Computed values

compound, symmetry, system, functional, remark, surface energy [J/m2]
Ta5AlSb2, "I4/mcm, no. 140", (110)-oriented surface, PBEsol, -, 1.87
Cr5C4N, "Amm2, no. 38", "(071)-oriented surface, no spin", r2SCAN, -, 3.79
SrIr2O6, "P-31m, no. 162", (0001)-oriented surface, r2SCAN, may be polar, 1.08
Na2SnS3, C2/m, (131) surface, r2SCAN+rVV10, -, 0.42
InO, "P63/mmc, no. 194", (20-21)-oriented surface, r2SCAN, -, 0.70
Na6LaBi3, "R-3m, no. 166", (0001)-oriented surface, r2SCAN, may be polar, 0.36
KBa3Hf2Nb2O12, "P4/mmm, no. 123", (101)-oriented surface, r2SCAN+rVV10, -, 1.54
SiBAs, "Imm2, no. 44", (101)-oriented surface, r2SCAN, may be polar, 1.28
CsZnF3, "P63/mmc, no. 194", (11-22)-oriented surface, r2SCAN, -, 0.47
Si13As9, C2/m, (001) surface, r2SCAN, -, 0.22
Li2BeF4, "Cmcm, no. 63", (130)-oriented surface, r2SCAN, -, 0.41
Mo4TcGeB2, "I4/mcm, no. 140", (001)-oriented surface, r2SCAN, -, 2.39
Ca6Sn2NCl, "Fm-3m, no. 225", (111)-oriented surface, r2SCAN, -, 0.64
Mg2CdAs2, I41/acd, (001) surface, r2SCAN, -, 0.69
TaN, P-62m, (10-11) surface, r2SCAN, -, 2.58
Cs3RbTe3S3, "P1, no. 1", (011)-oriented surface, r2SCAN+rVV10, -, 0.28